According to rev-vdW-DF2//r²SCAN+rVV10, the reaction Me* → CH2* + H* (ligand's decomposition on a metal; following CH4 → Me* + H) on pristine Ru(0001) surface (1.01 nm² supercell) (remark: not checked against measurements) has an energy change of the reaction of -0.16 eV.